Computed values

When ilmenite NaSbO3 (R-3) is calculated with GGA-PBEsol (remark: doubtful), the harmonic mean of the directional hole effective masses is 4.403 m_e.